Simulation summary

Calculations on Ag2CdBr4 [No. 65] with r2SCAN+rVV10 yield a net spin moment of 0.00 μB/atom.
Calculations on La8CoNi2 [Pbcm] with DFT-r2SCAN yield a crystal density of 6.58 g cm⁻³, an E_hull (compound itself excluded from the hull) of 14 meV atom⁻¹, an energy of cohesion of 4.26 eV per atom and a density of states at the Fermi energy of 0.99 per eV per atom.
Calculations on the Zr2SnC MAX phase (10-11) surface with DFT-r2SCAN yield a specific surface energy of 1.76 J/m2.
Calculations on the (01-15) surface of Sc2TeS [R3m] with DFT-r2SCAN yield a specific surface energy of 0.70 J/m2.
Calculations on ScInS3 [Cmc21] with r2SCANh yield a formation energy from the elements of -1.48 eV per atom.
With PBEsol+DMFT at 600 K, paramagnetic, we obtain for LiFeOF2 [No. 15] a largest DMFT instantaneous on-site magnetic moment (z component) of 4.82 μ_B, a max. long-lived local moment m_z (DMFT, PM phase) of 4.80 μ_B and a DMFT band gap in the paramagnetic phase of 4.24 eV.
Calculations on Na6CoBr8 [Fm-3m] with DFT-r2SCAN yield a bulk modulus K of 20 GPa.
Calculations on Cs2LiAlF6 [No. 164] with DFT-r2SCAN yield a G-modulus of 14 GPa and a modulus of elasticity of 36 GPa.
With DFT-r2SCAN, we obtain for Pd6Tl2B [No. 123] a crystal density of 12.36 g cm⁻³, an E_hull (compound itself excluded from the hull) of 54 meV atom⁻¹, an energy of cohesion of 4.14 eV per atom and a density of states at the Fermi energy of 0.38 per eV per atom.
With r2SCAN+U+rVV10, we obtain for Ca2V3O8 [No. 12] a crystal density of 3.87 g cm⁻³.
Calculations on Ba3PbCl4F4 [No. 99] with derived from G0W0@HSE06 yield a G₀W₀ quasiparticle gap opening relative to HSE06 of 1.77 eV.
With DFT-r2SCAN, we obtain for SrYScTe4 [No. 10] a G-modulus of 22 GPa and a modulus of elasticity of 55 GPa.